We ran DFT (PBEsol) on ordered Zr0.5Ti0.5Si2 (#38) (biaxial ε_∥ = +3%, (001) plane) and found that its volume is 15.7 Å³ per atom.

We ran DFT (PBE) on ordered CdSe0.5Te0.5 (#187) and found that its volume is 26.6 Å³ per atom.